Compound & Symmetry & Functional & Remark & Formation energy [eV per atom] & observed \\
\hline
tetragonal NbZrWN$_{3}$ & No. 107 & r2SCAN & doubtful: it includes the strain energy of another functional's geometry & -0.94 & - \\
monoclinic SnGe$_{2}$Te$_{3}$ & No. 8 & PET-OMAD-S (machine-learned potential) & - & -0.15 & - \\
Cu5As & R32 & PBE & doubtful: it includes the strain energy of another functional's geometry & 0.06 & - \\
rhombohedral YAlN$_{2}$ & No. 160 & PET-OMat-S (machine-learned potential) & - & -1.22 & - \\
monoclinic TaW$_{3}$Mo$_{3}$ & No. 8 & SevenNet-0 (machine-learned potential) & - & -0.12 & - \\
monoclinic PtNi$_{3}$GeSi$_{3}$ & No. 6 & LDA & - & -0.55 & - \\
BCT-ZnO & - & SevenNet-l3i5+D3(BJ) (machine-learned potential) & - & -1.41 & ZnO (zincite, P63mc): formation enthalpy = -348.3 kJ/mol (298 K) \\
orthorhombic FePtNi$_{2}$ & No. 51 & PET-OMat-S (machine-learned potential) & - & -0.15 & - \\
Sc4Ir2InAl & Pmmm & PBE & - & -0.72 & - \\
SnGe & I-4m2 & r2SCAN & - & 0.28 & - \\
ZrPtSe4 & P2/m & LDA & doubtful: it includes the strain energy of another functional's geometry & -0.76 & - \\
trigonal Co$_{2}$RuSi$_{6}$ & No. 164 & PET-OMat-S (machine-learned potential) & - & -0.38 & - \\
tetragonal MnCo$_{2}$O$_{4}$ & No. 141 & LDA & - & -1.48 & - \\
rhombohedral In$_{3}$GaAs$_{4}$ & No. 160 & WC & doubtful: it includes the strain energy of another functional's geometry & -0.23 & - \\
tetragonal Mn$_{3}$Fe$_{3}$Sn$_{2}$N$_{2}$ & No. 115 & PET-OMat-S (machine-learned potential) & - & -0.14 & - \\
tetragonal Ba$_{2}$LaCu$_{2}$VO$_{8}$ & No. 123 & r2SCAN & - & -2.51 & - \\